crystal  space group  theory  formation energy [eV per atom]  observed
Mg3PdCu  Cmcm  r²SCAN  -0.33  -
NiSe  R-3m  LDA  -0.24  NiSe (phase not stated): formation enthalpy = -14.1 kcal/mol (298 K)
AgZnInSe3  Cm  SevenNet-0 (machine-learned potential)  -0.51  -
HfZr2TiS8  C222  GGA-PBEsol  -1.41  -